Computed values

## WPt<sub>4</sub>Cu<sub>3</sub> intermetallic in #139, (1 0 0) surface plane, 3.9-Å-thick slab
PBEsol results
specific surface energy: 2.25 J m-2

## InAl<sub>3</sub>As<sub>4</sub> (indium aluminum arsenide) in #24, neutral As-site vacancy (next to 4 Al), 32 atoms per supercell, pure elements as reference
PBEsol results
defect formation enthalpy ΔH<sub>f</sub>: 3.81 eV

## In<sub>3</sub>AlPAs<sub>3</sub> in #6, neutral Al self-interstitial, 32 atoms per supercell, pure elements as reference
PBEsol results
defect formation enthalpy ΔH<sub>f</sub>: 2.60 eV

## InSn<sub>3</sub>Bi intermetallic in #11, (0 1 0) surface plane, 6.0-Å-thick slab
HISS+SOC results
work function φ: 4.04 eV